{"formula": "WC-type NbN", "measured": "NbN (hexagonal): formation enthalpy = -55.9 kcal/mol (298 K)", "xc": "PBE", "remark": "doubtful: it includes the strain energy of another functional's geometry", "heat of formation [eV/atom]": -1.17}